With LAK, we obtain for ordered Sn0.5Ge0.25Si0.25O2 in C2 (remark: doubtful: it includes the strain energy of another functional's geometry) a formation energy referenced to the C2 phases of Ge3SiO8 and Sn3SiO8 of -2.640 meV/atom.